At the r2SCAN level, YLaSi2 (Amm2) (on the lattice of CaLaSi2) shows a mean distance to the nearest neighbour of 2.814 Å and a mean distance from the Y site to its 7 nearest neighbours of 3.143 Å.
According to HSE06, Na4InI5 (Immm) (on the lattice of Na4AgI5) has a mean distance to the nearest neighbour of 3.154 Å and a mean distance from the In site to its 6 nearest neighbours of 3.322 Å.
At the r2SCAN level, MgBeGe2P4 (I-4) (-3.6% biaxial strain in the (001) plane, other dimensions held) shows a mean distance to the nearest neighbour of 2.216 Å, a shortest distance from Ge to its first shell of neighbours of 2.288 Å and a longest distance from Ge to its first shell of neighbours of 2.306 Å.
At the r2SCAN level, rhombohedral Al4C3 (R-3m) (+5.4% shear strain between [0001] and [11-20]) shows a mean distance to the nearest neighbour of 1.957 Å, a shortest distance from Al to its first shell of neighbours of 1.916 Å and a longest distance from Al to its first shell of neighbours of 2.158 Å.
At the r2SCAN level, Lu2BiAsO8 (C2) (on the lattice of Lu2BiSbO8) shows a mean distance to the nearest neighbour of 1.933 Å and a mean distance from the As site to its 6 nearest neighbours of 2.062 Å.
At the r2SCAN level, Ti2Zr2N3 (C2/m) (on the lattice of Ti2V2N3) shows a mean distance to the nearest neighbour of 1.934 Å and a mean distance from the Zr site to its 4 nearest neighbours of 2.108 Å.
According to r2SCAN, RbMgH2F (P4/mmm) (+2.25% uniaxial strain along [110], other dimensions held) has a mean distance to the nearest neighbour of 2.221 Å, a shortest distance from F to its first shell of neighbours of 2.049 Å and a longest distance from F to its first shell of neighbours of 2.049 Å.
At the r2SCAN+D3(BJ) level, Hf2SSe2Te (P3m1) (+1.5% uniaxial strain along [11-20], other dimensions held) shows a mean distance to the nearest neighbour of 2.660 Å, a shortest distance from Se to its first shell of neighbours of 2.647 Å and a longest distance from Se to its first shell of neighbours of 2.698 Å.
According to r2SCAN, Ba3AsBr3 (Pm-3m) (on the lattice of Sr3AsBr3) has a mean distance to the nearest neighbour of 3.127 Å and a mean distance from the Ba site to its 6 nearest neighbours of 3.127 Å.
At the r2SCAN level, In4SbAs5 (Imm2) (on the lattice of In4GaAs5) shows a mean distance to the nearest neighbour of 2.587 Å and a mean distance from the Sb site to its 4 nearest neighbours of 2.735 Å.
According to r2SCAN, TaPt2 (Immm) (+2.4% shear strain between [100] and [010]) has a mean distance to the nearest neighbour of 2.767 Å, a shortest distance from Pt to its first shell of neighbours of 2.767 Å and a longest distance from Pt to its first shell of neighbours of 2.873 Å.
According to r2SCAN, V2Ir3Mg (P4/mmm) (on the lattice of V2Ir3Al) has a mean distance to the nearest neighbour of 2.585 Å and a mean distance from the Mg site to its 12 nearest neighbours of 2.743 Å.